DFT results

(1 0 -2) Hf4FeC3P2 surface (P21/m)
functional: DFT-r2SCAN
surface energy: 1.66 J/m2

(1 0 0) MnBe surface (Pm-3m)
functional: DFT-r2SCAN
surface energy: 2.13 J/m2